Simulation summary

Q: What does optB88-vdW give for Zn3PbSe4 (Pm-3m) (remark: doubtful: it includes the strain energy of another functional's geometry)?
A: The formation energy referenced to the Fm-3m phases of PbSe and ZnSe is 111.1 meV atom⁻¹.